At the r2SCAN+U+rVV10 level, tetragonal Ca1 Mg5 Ni2 O8 [I4/mmm] shows a minimum CB to CB+1 separation ΔE_min around the CBM of 0.60 eV, a m*_e along the lightest axis of 1.57 m₀, an effective electron mass m_n* in the direction of largest mass of 1.61 m₀, an abs(E_c↑ − E_c↓) of 0.00 eV, an energy of the next band above the CBM at the same k-point, relative to the CBM of 0.81 eV and a smallest separation ΔE_min to the next band for near-edge hole states of 0.14 eV.